crystal	space group	case	theory	remark	result
TiO2 in the rutile structure with Al on 2 of the Ti sites and 1 O site left vacant in 8 formula units	-	lowest arrangement found, (001) film at 0% biaxial strain, space group Cm, the ideal rutile cell's axes a ≤ b	PBEsol on r2SCAN+rVV10 geometries	not checked against measurements	a-axis Born effective charge averaged over the Al atoms 3.45 e; mean Al BEC along b 3.45 e; average dynamical effective charge of aluminum in the c direction 3.51 e; a-axis Born effective charge averaged over the Ti atoms 5.19 e; mean Ti BEC along b 5.19 e; average dynamical effective charge of titanium in the c direction 6.38 e
SiH3(NiPr2) adsorbed on bare NiSi(010), in the setting Pnma, whose b is the shortest axis	-	coverage 0.89 per nm², intact	vdW-DF2	the thin slab distorts; the surface is metastable, as it has a lower form	shortest H_ads–Ni_surf bond distance 1.83 Å
F on O's site in amorphous In-Zn oxide (In:Zn = 1:2)	-	at an O site originally bonded to Zn at 1.95 Å, In at 2.15 Å, In at 2.23 Å, Zn at 2.46 Å, In at 2.48 Å, Fermi level at the conduction band minimum, against ½F2 and ½O2	HSE06 (relaxed in HSE06)	a learned potential made the glass; not checked against measurements; one site in one model	E_form, charge state +1 -1.32 eV; E_form, charge state -1 1.52 eV
amorphous InGaZnO4	-	Ga atom (bonded to 5 O at 1.83 to 2.11 Å), defect-free, quenched sample 6	HSE06 on r2SCAN geometries	such values missed their lab check; a learned potential made the glass	⁷¹Ga QCC (C_Q) -26.6 MHz
an isolated pair of neutral Mo and Ba atoms	-	lowest electronic state found, relative to the separate atoms	scalar-relativistic r2SCAN	not checked against measurements	E_int at R = 2.4 Å -0.170 eV; E_int at R = 2.6 Å -0.482 eV
the gas-phase reaction Ga(iPr)Cl2 → GaCl2 + iPr	-	-	ωB97M(2)//PBE0-D3(BJ)	not checked against measurements	bond dissociation enthalpy at 298 K 289.3 kJ/mol
amorphous SiO2 with 4.1 OH per nm²	-	bis(ethylbenzene)molybdenum adsorbed on a full inhibitor layer of trimethoxy(propyl)silane (bound by Si(nPr)(OMe)3 + H* → SiC5H13O2* + CH4O; 2.8 per nm²), 1.45 nm² cell	transition-state theory on HSE06-D3(BJ)//r2SCAN+rVV10	not checked against measurements; one patch of a glass that a learned potential made; the slab has a lower form; with estimated vibrations	Arrhenius E_des for intact molecular desorption at 250 °C 0.61 eV; base-10 logarithm of the rate constant for desorption of the intact molecule in s⁻¹ at 150 °C 11.1; base-10 logarithm of the rate constant for desorption of the intact molecule in s⁻¹ at 250 °C 12.6
the gas-phase dissociative electron attachment e⁻ + Cu(OH)(dmap) → Cu(dmap)⁻ + OH	-	dmap: 1-dimethylamino-2-propoxo	r2SCAN-D4//ωB97X-D3(BJ)	not checked against measurements	thermodynamic energy threshold E_thr at 0 K 3.00 eV
wurtzite CdS	P63mc	Co on Cd's site	r2SCAN+rVV10	-	number of unpaired electrons in the +1 charge state 4; number of unpaired electrons in the 0 charge state 3; m_loc(Co), q = +1, PAW-sphere projection 2.64 μ_B; m_loc(Co), q = 0, PAW-sphere projection 2.46 μ_B
amorphous SiO2 layer on beta-Ga2O3(010)	-	Si atom (bonded to 4 O at 1.60 to 1.62 Å; 6.4 Å into the amorphous SiO2 from the interface) in a stack	HSE06 ΔSCF	atoms' shifts narrowly missed their lab check; one small model of the interface; the frozen core made Si's shifts 12% too large in test molecules	Si 2p CLS vs. mean BE inside a-SiO2 -0.01 eV
dissociative ionization of gas-phase IrHCl3 by electron impact to give IrCl3⁺ + H + 2e⁻	-	-	r2SCAN-D4//ωB97X-D3(BJ)	not checked against measurements; a ground state's spin is unsure	thermodynamic energy threshold E_thr at 0 K 11.86 eV
amorphous In2O3	-	O atom (bonded to 3 In; 3.05 Å from the defect) at an O vacancy holding one H (charge +1; as H on metal; the missing O was bonded to 3 In; nearest metals In at 2.0 Å, In at 2.2 Å, In at 2.5 Å, In at 3.2 Å and In at 3.7 Å)	HSE06 on r2SCAN geometries	such values missed their lab check; a learned potential made the glass	C_Q (e²qQ/h) of ¹⁷O 6.37 MHz
non-crystalline Si3N4 with 4.3 surface NH2 and 4.3 surface NH per square nanometer	-	reaction N-H* + TiCl4 → N-TiCl3* + HCl at a full inhibitor layer of acetic acid (bound by AcOH + NH2* → C2H3O2* + NH3; 4.3 per nm²), less one molecule per cell,, 1.16 nm² cell	r2SCAN+rVV10	one patch of a glass that a learned potential made; the slab has a lower form	q_Bader of the reacting N atom at the transition state -1.98 e; q_Bader of the reacting H atom at the transition state 0.43 e; q_Bader of the reacting Ti atom at the transition state 2.13 e; q_Bader of the reacting Cl atom at the transition state -0.57 e
decomposition of adsorbed Si(CH3)(CHCH2) to adsorbed SiCHCH2 and adsorbed CH3 on Al-terminated θ-CuAl2(001)	-	-	harmonic transition-state theory on optB88-vdW//rev-vdW-DF2	the same calculation in rev-vdW-DF2 missed its lab check on barriers	log10 of the forward rate constant in s⁻¹ at 200 °C -0.7; log10 of the forward rate constant in s⁻¹ at 300 °C 1.6; log10 of the forward rate constant in s⁻¹ at 400 °C 3.3; base-10 logarithm of the per-site reverse rate constant in s⁻¹ at 300 °C and unit coverages 5.4
bare NiAl(110)	-	Co atom (bonded to 3 C and N, and to Al of the surface) of intact adsorbed Co(CO)3(NO), coverage 1.08 per nm²	r2SCAN on r2SCAN+rVV10 geometries	-	atoms-in-molecules (AIM) charge on Co in the ground state 0.41 e; Bader charge on core-ionised Co, counting the hole's positive charge 0.32 e; gain in QTAIM electron population of the adsorbate due to the core hole (exaggerates the charge transfer) 0.89
elementary step MoO2(NH3)Cl2* → MoO2Cl2* + NH3* on the Mo/N termination of β-Mo2N(001)	-	-	rev-vdW-DF2	this method puts whole depositions too far uphill; the program warned about an electronic state	energy change of the surface reaction, each species adsorbed on its own -0.17 eV
gas-phase silylation WH2Cp2 + SiH4 → WH2(SiH3)Cp + CpH	-	-	ωB97X-D3(BJ)	-	Δ‡S at 298 K and 1 bar (triplet path, vs. separated reactants) -109.6 J/(mol K); zero-point vibrational energy (ZPVE) contribution to the enthalpy of activation from the isolated reactants on the triplet surface -8.2 kJ/mol
B4 ZnO	-	Mg substituting for Zn, neutral	PBEsol (partly with r2SCAN force constants) + T-matrix	not checked against measurements	phonon-scattering resonance frequency f_res 5.2 THz
adatom of Se on free-standing puckered monolayer SnSe	-	-	r2SCAN+rVV10	the carrier is lower when delocalised; one charge is never the lowest in HSE06 (negative U); such values missed their lab check	ε(2+/+) − Ev -0.23 eV; Ec − ε(2+/+) 1.62 eV; (+2/+1) transition level referenced to vacuum -4.88 eV; ε(+/0) − Ev -0.35 eV; Ec − ε(+/0) 1.74 eV; (+1/0) transition level referenced to vacuum -5.00 eV
wurtzite ZnO with Se on 8.33% of the anion sites	-	stress-free, Zn48O44Se4 cell	r2SCAN+rVV10	not checked against measurements	lattice parameter a 3.282 Å; unit-cell edge c 5.298 Å
Al2BaGe2	I4/mmm, No. 139	r2SCAN structure	HSE06 + Boltzmann transport with a constant relaxation time	the same calculation in r2SCAN missed its lab check on Hall coefficients for a constant mean free path	295 K ordinary Hall coeff. (low field, B along a, − for electrons, + for holes) 11.3 ×10⁻¹⁰ m³/C; RH (ordinary, B → 0, B ∥ c, T = 295 K, negative if electron-like) -2.01 ×10⁻¹⁰ m³/C; ordinary Hall coefficient R0 in the weak-field limit at 295 K, averaged over directions (negative for electron-like carriers) 6.87 ×10⁻¹⁰ m³/C
polar orthorhombic (Pca21) Hf0.5Zr0.5O2 with Ge on 6.25% of the cation sites	-	(001) film at +2% biaxial strain, one quasi-random Hf15Zr15Ge2O64 cell, uniform polarization reversal with the polar and spacer layers swapping roles	r2SCAN+rVV10	this method missed its lab check; the path passes a structure below both polar states; real films switch at far lower fields	intrinsic Ec from the steepest slope of the path (forward) 25.0 MV/cm; ideal coercive field from the steepest point of the switching energy profile, backward 25.7 MV/cm
Si-I	-	defect pair of a substitutional Al impurity and interstitial Cr, charge +1, spin 2, about Cs symmetry, nucleus: Si with 4 Si at 2.33 to 2.42 Å and 1 Cr at 2.53 Å, 2.53 Å from the atom with the most spin, mean of 2 alike	PBEsol on HSE06 geometries	the isotropic part lacks core polarization	isotropic hyperfine constant a(²⁹Si) 5.21 MHz; ²⁹Si dipolar hyperfine coupling T (A∥ = a_iso + 2T) 1.17 MHz
Mo (110), bare	-	tricarbonyl(cycloheptatriene)molybdenum adsorbed on a full inhibitor layer of butanethiol (bound by BuSH → C4H9S* + ½ H2; 5.9 per nm²), 1.54 nm² cell	r2SCAN+rVV10	-	closest H···C contact, H of the molecule to C of an inhibitor 2.73 Å; precursor Mo height relative to the top of the undisturbed layer (highest heavy atom) 3.7 Å; net Bader charge of the adsorbed molecule -0.12 e
the first transition state in the aqueous oxidation of the Ge-Si bond of Ge(SiH3)(OH)2-SiH3 (a cluster model of SiGe) by ClO⁻	-	3 further explicit waters, etchant at 1 mol/L, multistep oxidation; at this point: Si-O forms	B3LYP-D4/C-PCM	-	distance between the central Ge and the leaving Si 2.399 Å; abs(ν_imag) 45 cm-1
H2O2 on O-terminated TiN(111), with a full O layer occupying the next N layer's sites	-	coverage 1.08 per nm², intact	r2SCAN+rVV10	not checked against measurements; an idealized termination; at best metastable, as a reacted form is lower in r2SCAN+rVV10	adsorption energy (negative if bound) -0.39 eV
the gas-phase dissociative electron attachment e⁻ + LaCl3(PH3) → LaCl2(PH3) + Cl⁻	-	-	PBE0-D3(BJ)//ωB97X-D3(BJ)	not checked against measurements	thermodynamic energy threshold E_thr at 0 K 1.82 eV
hydroxylated monoclinic ZrO2(-111) facet bearing 4.5 bridging OH groups per square nanometer	-	reaction [C5H13O2Si]* + HfCl4 → Cl* + [C5H13O2Si]HfCl3* at a full inhibitor layer of trimethoxy(propyl)silane (bound by Si(nPr)(OMe)3 + H* → SiC5H13O2* + CH4O; 2.3 per nm²), 1.33 nm² cell	optB88-vdW//r2SCAN+rVV10	not checked against measurements; in the adsorbed product the ligand only bridges to the surface; other bonds change too	reaction energy from the separated reactants to the adsorbed products -0.35 eV
a-Ta2O5 with an OH site density of 4.7 sites/nm²	-	bis(acetylacetonato)dioxomolybdenum adsorbed, 1.27 nm² cell	ωB97M-V//r2SCAN+rVV10	not checked against measurements; one patch of a glass that a learned potential made; the slab has a lower form	molecular E_ads, negative for exothermic adsorption -1.93 eV
polar orthorhombic (Pca21) HfO2 with La on 12.5% of the cation sites, Ti on 6.25% of the cation sites and compensating vacancies on 3.12% of the O sites	-	stress-free, one quasi-random Hf26La4Ti2O62 cell, single domain, axis 1 the long one and 3 along the polarization as counted from fluorite	r²SCAN	not checked against measurements; the polar phase is strongly distorted	e31 -1.18 C/m2; e32 -0.59 C/m2; e15 -0.32 C/m2; e24 0.43 C/m2
reaction Ni(Me-amd)2* → Ni(CH3NC(CH2)NCH3)(Me-amd)* + H* on Si-terminated NiSi2(111)	-	Me-amd: N,N'-dimethylacetamidinate	harmonic transition-state theory on optB88-vdW//rev-vdW-DF2	the same calculation in rev-vdW-DF2 missed its lab check on barriers	log10 of the forward rate constant in s⁻¹ at 200 °C 2.7; log10 of the forward rate constant in s⁻¹ at 300 °C 4.3; log10 of the forward rate constant in s⁻¹ at 400 °C 5.5; base-10 logarithm of the per-site reverse rate constant in s⁻¹ at 300 °C and unit coverages 5.3; log10 of the reactive sticking coefficient at 300 °C 0.0
Ag2Y	I4/mmm, No. 139	r2SCAN structure	HSE06	-	product of bulk resistivity and electron mean free path for current along a, with constant mean free path 16.5 ×10⁻¹⁶ Ω m²; resistivity–mean free path product for transport along c, constant-λ approximation 17.9 ×10⁻¹⁶ Ω m²; resistivity scaling figure of merit ρλ (constant-λ approximation, from orientation-averaged σ) 16.9 ×10⁻¹⁶ Ω m²